| compound | space group | functional | remark | highest Γ-point phonon frequency [cm⁻¹] |
|---|---|---|---|---|
| MgMn7S4Se4 | P3m1 | PET-OMat-S (machine-learned potential) | not the ground state; without LO-TO splitting | 314 |